Computed values

* Sb2Br9 [P-3m1], 121Sb Mössbauer spectrum: r²SCAN+rVV10 Sb isomer shift δ (vs. InSb) 0.01 mm/s, antimony nuclear quadrupole coupling e²Qq 0.06 mm/s, zz component of the Sb electric-field-gradient tensor in its principal axis system -0.144 ×10²¹ V/m², η of the EFG at Sb 0.00